{"compound": "NaPt3O4", "space_group": "Pm-3n", "system": "P substituting for O, 1 in 16", "method": "r²SCAN", "substitution energy [eV]": 2.2}
{"compound": "TaMnCoGa", "space_group": "F4̄3m, cubic", "system": "ruthenium incorporated on the cobalt sublattice, substitution level 1/8", "method": "PET-OMat-S (machine-learned potential)", "substitution energy [eV]": -0.2}
{"compound": "Mn₂PtGe", "space_group": "P4/mmm, tetragonal", "system": "zinc incorporated on the germanium sublattice, substitution level 1/8", "method": "PET-OMat-S (machine-learned potential)", "substitution energy [eV]": 0.2}
{"compound": "La₂Pd₂Pb", "space_group": "P4/mbm, tetragonal", "system": "aluminum incorporated on the lead sublattice, substitution level 1/6", "method": "HSE", "remark": "doubtful: it includes the strain energy of another functional's geometry", "substitution energy [eV]": 0.5}
{"compound": "Ti₈Co₃Ag", "space_group": "P4/mmm, tetragonal", "system": "copper incorporated on the silver sublattice, substitution level 1/4", "method": "GGA-PBEsol", "substitution energy [eV]": 0.1}
{"compound": "NbAs", "space_group": "I4₁md, tetragonal", "system": "cadmium incorporated on the niobium sublattice, substitution level 1/18", "method": "rev-vdW-DF2", "remark": "doubtful: it includes the strain energy of another functional's geometry", "substitution energy [eV]": 3.1}
{"compound": "Ga6Al2NP7", "space_group": "R3m", "system": "Te substituting for P (site 3 of 7), 1 in 21", "method": "r2SCAN+D4", "substitution energy [eV]": 1.4}
{"compound": "Ta₃Ir", "space_group": "Pm3̄n, cubic", "system": "hafnium incorporated on the tantalum sublattice, substitution level 1/24", "method": "DFT-LDA", "remark": "doubtful: it includes the strain energy of another functional's geometry", "substitution energy [eV]": -0.1}
{"compound": "V₂GaC MAX phase", "system": "iron incorporated on the vanadium sublattice, substitution level 1/16", "method": "GGA-PBEsol", "substitution energy [eV]": 1.4}
{"compound": "CaNiGa6", "space_group": "P4/mmm", "system": "In substituting for Ga (9-fold site), 1 in 24", "method": "BEEF-vdW", "remark": "doubtful: it includes the strain energy of another functional's geometry", "substitution energy [eV]": 0.4}
{"compound": "Cu₂ZnSiS₂Te₂", "space_group": "Fmm2, orthorhombic", "system": "bismuth incorporated on the tellurium sublattice, substitution level 1/8", "method": "SCAN+rVV10", "remark": "doubtful: it includes the strain energy of another functional's geometry", "substitution energy [eV]": 1.2}
{"compound": "CaAuBi", "space_group": "Cmc21", "system": "Mg substituting for Au, 1 in 8", "method": "PET-OMat-S (machine-learned potential)", "substitution energy [eV]": 0.6}